Computed values

H_i in Mo3Ir3Si (P63/m) was studied in r2SCAN+rVV10, where its binding energy Eb of one inserted H atom equals -0.72 eV, its ΔV on adding one H atom equals 2.5 Å³ and its total magnetic moment of the cell with one extra H atom relative to the pristine cell equals 0.00 μB.

LaSnAsO (P-3m1) was studied in HSE, where its calculated smallest direct band-gap energy Eg,dir equals 0.74 eV.

The (100) facet of Tm3Rh2Ge2 (Pbcm) was studied in r²SCAN, where its specific surface energy equals 1.35 J m-2.

MgB12H12 (R-3) was studied in r²SCAN, where its shear modulus μ equals 8 GPa and its Young's modulus (Y) equals 21 GPa.